Simulation summary

Calculations on Sn₃Se₂Te [P3̄m1] ((0001) in-plane biaxial strain of -1.5%) with DFT-PBEsol yield a lowest optical phonon at the zone centre (negative if imaginary) of 27.89 cm⁻¹.
With DFT-PBEsol, we obtain for Cd₅S₃Se₂ [R3m] ((0001) in-plane biaxial strain of +2%) a lowest optical phonon at the zone centre (negative if imaginary) of 25.95 cm⁻¹.
With PET-OMat-S (machine-learned potential), we obtain for NbPO5 [P4/nmm] (-2% biaxial strain in the (001) plane) a lowest optical phonon at the zone centre (negative if imaginary) of -60.14 cm⁻¹.
Calculations on InSbS3 [R3m] with PBE+D3(BJ) yield a lowest optical phonon at the zone centre (negative if imaginary) of 51.36 cm⁻¹.